Calculated properties

Calculations on titanium substituting for tin in a sheet of HfZrSnS6 (1 in 4) with r2SCAN yield an EA of 5.8 eV.

With PBEsol, we obtain for Sr3Cu2O5 (Immm) a ΔHf of -2.0 eV atom⁻¹.